Calculated properties

Sb6SeTe8, isolated sheet by vdW-DF3-opt2 -> theoretical largest spacing between adjacent energy levels near the Fermi level 0.587 eV, theoretical gap between the highest occupied and lowest unoccupied levels 0.587 eV
La3SO3 (No. 148), V_S^{0} defect, 28 atoms/cell by DSH -> theoretical largest spacing between adjacent energy levels near the Fermi level 2.808 eV, theoretical gap between the highest occupied and lowest unoccupied levels 0.946 eV